First-principles data

* La9In2Al [P4/mmm]: r2SCAN number of electrons in occupied 5p states per In atom 2.1, occupied In 5p band center relative to the Fermi level -1.20 eV, number of electrons in occupied 3p states per Al atom 2.1, occupied Al 3p band center relative to the Fermi level -1.17 eV
* orthorhombic lead disulfide (PbS2) [No. 58]: r2SCAN+rVV10 pressure derivative of the band gap -176 meV/GPa, computed band gap volume deformation potential 6.90 eV, computed volume deformation potential of the minimum direct band gap 3.18 eV, bulk modulus under hydrostatic loading 39.2 GPa
* tetragonal Nb2FeCoIr2Zn2 [No. 115]: r2SCAN E_form -0.34 eV/atom
* CaNi7O12 [Im-3]: r2SCAN+U Ca 3d projected DOS at the Fermi level (states/eV per Ca atom) 0.007, Ni 3d projected DOS at the Fermi level (states/eV per Ni atom) 0.13, O 2p projected DOS at the Fermi level (states/eV per O atom) 0.17